{"compound": "Ge2SiN4", "space_group": "P21/m, No. 11", "system": "under biaxial strain of +0.75% in the (001) plane", "method": "DFT-PBEsol", "energy relative to the unstrained cell [meV/atom]": 1.459, "mean in-plane stress, positive in tension [GPa]": 2.814}
{"compound": "L12 Cu3Ag", "space_group": "Pm-3m, No. 221", "system": "under biaxial strain of -1% in the (001) plane", "method": "DFT-PBEsol", "density of states within about 0.2 eV of the Fermi level [states/eV per atom]": 0.275, "energy relative to the unstrained cell [meV/atom]": 1.748, "mean in-plane stress, positive in tension [GPa]": -1.836}
{"compound": "CoPtNi6Si4", "space_group": "Pm, No. 6", "method": "vdW-DF-C09", "density of states within about 0.4 eV of the Fermi level [states/eV per atom]": 0.438}
{"compound": "perovskite rubidium trifluoromanganate", "method": "DFT (LDA)", "net moment [μB per atom]": 0.00}